Calculated properties

- α-cristobalite SiO2(101) with 4.9 single silanols per nm², band of the O-H stretch of hydrogen-bonded OH bonded to Si (one mode per cell) at the reacting site after the step O-SiMe3* + ZrCl4 → O-ZrCl3* + SiMe3Cl (earlier: SiMe3(NMe2) binds at O-H and loses NMe2 as HNMe2), 1.6 nm² cell: rev-vdW-DF2 (remark: not checked against measurements; the product may have lower forms) infrared intensity (per cell, field normal to the surface) 120 km/mol